DFT results

| compound | symmetry | case | theory | remark | result |
|---|---|---|---|---|---|
| ScZr6In | P4/mmm | (001) face, top layer 2 Zr, then ZrIn | r2SCAN | - | work function 3.9 eV |
| InAlSb2 | I-42d | Sb vacancy, in the growth that favours it most | r2SCAN+rVV10 with HSE06 band edges | further charges may be stable | defect formation energy ΔH_D,q (q = -3, E_F = E_V) 5.29 eV |
| Y6PtSe2S3 | C2/m | (001) face, top layer half a layer of S, then Y and Se | r2SCAN | - | change in distance of the outermost S atoms from the slab midplane on relaxation -0.11 Å |
| ZnNiTe | R3m | - | r2SCAN+rVV10 | - | calculated E_g (1L) 0.00 eV |
| anti-bixbyite Mg3N2 | - | Al_Mg defect, growth conditions most conducive to defect formation | r2SCAN with HSE06 band edges | - | defect formation energy with E_F halfway between the VBM and CBM -0.57 eV |
| Y2NiAlO6 | P2_1/c | (010) face, top layer O, then O and Y, from the bulk band edges | HSE06 | - | E_vac − E_CBM 4.8 eV |
| BaThBr$_6$ | Pmma | Th-on-Ba antisite defect, in the growth that favours it most | r2SCAN+rVV10 with HSE06 band edges | further charges may be stable | defect formation energy ΔH_D,q (q = +2, E_F = E_V) -6.43 eV |
| Sc8Ru2Ga | Imm2 | (010) face, top layer half a layer of Sc2Ga, then Sc | r2SCAN | - | change in distance of the outermost Ga atoms from the slab midplane on relaxation -0.24 Å |